First-principles data

With optB88-vdW on rev-vdW-DF2 geometries, we obtain for an ordered monolayer of the phosphonic acid C6H7O3P (R-PO(OH)2 → RPO3* + H2, R = phenyl) on bare Cu(111) (4.55 molecules per nm², 2 per cell) (remark: this kind of calculation missed its lab check; such changes were mostly too negative; noisy by about 0.05 eV) a change in work function on coating of -1.21 eV.

Calculations on an ordered monolayer of the alcohol C8H18O (R-OH → RO* + H*, R = octyl, H* on a surface anion) on clean α-Al<sub>2</sub>O<sub>3</sub>(0001) surface (coverage 5.11 molecules nm⁻², 1 per surface cell) with BEEF-vdW on rev-vdW-DF2 geometries (remark: this kind of calculation missed its lab check; such changes were mostly too negative) yield a change in work function on coating (the step in the vacuum level, with no band bending) of 1.31 eV.

Calculations on an ordered monolayer of the sulfonic acid C4H10O3S (R-SO3H → RSO3* + H*, R = butyl, H* on a surface anion) on bare Cu2O(111) (4.84 molecules per nm², 3 per cell) with r²SCAN+rVV10 on rev-vdW-DF2 geometries (remark: this kind of calculation missed its lab check; such changes were mostly too negative; a non-stoichiometric surface may be more stable; not every molecule is bonded to the surface; protons moved, so the layer isn't quite the equation's product; includes a rearrangement of the surface) yield a change in work function on coating (the step in the vacuum level, with no band bending) of -1.46 eV.

With rev-vdW-DF2, we obtain for an ordered monolayer of the phosphonic acid C2H7O3P (R-PO(OH)2 → RPO3H* + H*, R = ethyl, H* on a surface anion) on bare (101) surface of anatase TiO<sub>2</sub> (coverage 2.58 molecules nm⁻², 1 per surface cell) (remark: this kind of calculation missed its lab check; such changes were mostly too negative) a change in work function on coating (the step in the vacuum level, with no band bending) of -1.60 eV.